Computed values

compound & space group & case & functional & volume of the crystal at the calculated melting point, by ab initio dynamics [Å³ per atom] \\
\hline
Al$_9$Pd$_3$Sm & R32 & temperature: melting, phases: both & ab initio molecular dynamics (r2SCAN, at a learned potential's melting point) & 18.50 \\
Rh$_2$Sb & Fm$\bar{3}$m & temperature: melting, phases: both & ab initio molecular dynamics (r2SCAN, at a learned potential's melting point) & 18.54 \\